According to r²SCAN with HSE06 band edges, a N monovacancy in Zr₂N₂Se [P6₃/mmc] (in the growth that favours it most) (remark: further charges may be stable) has a formation energy at the VBM for charge state +3 of -1.25 eV, a formation energy at the VBM for charge state +2 of -1.08 eV, a formation energy at the VBM for charge state +1 of -0.62 eV and a formation energy at the VBM for charge state 0 of 0.53 eV.

At the PBE0 level, Al on Hf's site next to La on Hf's site in monoclinic HfO2 [P21/c] shows a pair binding energy for Al_Hf[−] + La_Hf[−] → (Al_Hf–La_Hf)[2−] (positive means attraction) of 0.42 eV.